wurtzite gallium mononitride, (Mn(Ga)–Li(Ga)) defect complex, charge 0, spin 1, about Cs symmetry, nucleus: Ga with 4 N at 1.93 to 2.02 Å, 3.19 Å from the atom with the most spin by DD-PBE0 on HSE06 geometries -> ⁶⁹Ga nuclear quadrupole coupling eQV_zz/h 20.7 MHz, spin density integrated over the atom's Voronoi cell 0.006 electrons